According to r²SCAN, VRuIrPt (space group Pmmm) (on the lattice of VFeIrPt) has a mean density of states in a window of roughly ±0.2 eV centred on EF of 0.555 states/eV per atom and a mean magnitude of the group velocity on the Fermi surface of 4.812 10⁵ m/s. According to WC, ZnNiTe (space group F-43m) has a mean density of states in a window of roughly ±0.2 eV centred on EF of 0.296 states/eV per atom and a mean magnitude of the group velocity on the Fermi surface of 5.469 10⁵ m/s. According to PBEsol, AuAs (space group Cmcm) has a mean density of states in a window of roughly ±0.2 eV centred on EF of 0.361 states/eV per atom, a mean magnitude of the group velocity on the Fermi surface of 6.535 10⁵ m/s, a direction-averaged Drude plasma frequency of 5.172 eV and a direction-averaged ρλ of 15.76 10⁻¹⁶ Ω m². According to r²SCAN, RhTiSc (space group P-62m) has a mean density of states in a window of roughly ±0.2 eV centred on EF of 1.150 states/eV per atom. At the HSE06 level, Sn2Mn2Ca (space group I4/mmm) (in the unit cell of BaMn2Sn2) shows a mean density of states in a window of roughly ±0.2 eV centred on EF of 0.199 states/eV per atom and a largest on-site spin moment of 4.554 Bohr magnetons. At the PBEsol+SOC level, CuNiRh (space group P3m1) shows a mean density of states in a window of roughly ±0.2 eV centred on EF of 1.200 states/eV per atom, a largest on-site spin moment of 0.645 Bohr magnetons and a magnitude of the largest atomic orbital magnetic moment of 0.056 Bohr magnetons. According to PBEsol, Pd5Zn2Cu (space group I4/mmm) (on the lattice of Pd5Au2Cu) (remark: doubtful) has a mean density of states in a window of roughly ±0.2 eV centred on EF of 0.722 states/eV per atom. At the PBEsol level, In2NSb (space group R3m) (remark: doubtful) shows a mean density of states in a window of roughly ±0.2 eV centred on EF of 0.368 states/eV per atom, a mean magnitude of the group velocity on the Fermi surface of 5.274 10⁵ m/s, a free-carrier plasma energy in the c direction of 3.154 eV and a ρλ along the c-axis of 27.01 10⁻¹⁶ Ω m². At the r2SCAN+SOC level, TaHfNbC3 (space group Imm2) (in the unit cell of VHfTaC3) shows a mean density of states in a window of roughly ±0.2 eV centred on EF of 0.263 states/eV per atom. According to HSE12+SOC, V2MoAl (space group Ama2) has a mean density of states in a window of roughly ±0.2 eV centred on EF of 0.448 states/eV per atom. According to HSEsol, GaPd2Ba (space group R-3m) has a mean density of states in a window of roughly ±0.2 eV centred on EF of 0.358 states/eV per atom and a mean magnitude of the group velocity on the Fermi surface of 5.928 10⁵ m/s. At the r²SCAN level, Al3NiLa (space group I4mm) shows a mean density of states in a window of roughly ±0.2 eV centred on EF of 0.533 states/eV per atom, a direction-averaged Drude plasma frequency of 4.486 eV, a ħω_p,ab of 4.607 eV, a free-carrier plasma energy in the c direction of 4.231 eV, a direction-averaged ρλ of 13.52 10⁻¹⁶ Ω m² and a basal-plane ρλ of 13.10 10⁻¹⁶ Ω m². At the LDA level, WAlO4 (space group Cmmm) (+1% biaxial strain in the (001) plane) shows a mean density of states in a window of roughly ±0.2 eV centred on EF of 0.223 states/eV per atom, an elastic strain energy of 3.031 meV atom⁻¹ and a half-trace of the in-plane stress tensor (compression negative) of 5.323 GPa. At the PBEsol level, BeCu4S4Te (space group R3m) shows a mean density of states in a window of roughly ±0.2 eV centred on EF of 0.550 states/eV per atom. At the HSE06 level, rock-salt HfN (space group Fm-3m) (+5.4% shear strain between [001] and [110]) shows a mean density of states in a window of roughly ±0.2 eV centred on EF of 0.250 states/eV per atom, a mean magnitude of the group velocity on the Fermi surface of 12.64 10⁵ m/s, an elastic strain energy of 13.01 meV atom⁻¹ and a σ_shear of 7.233 GPa. At the vdW-DF-cx level, InSbTe3 (space group R3m) shows a mean density of states in a window of roughly ±0.2 eV centred on EF of 0.095 states/eV per atom.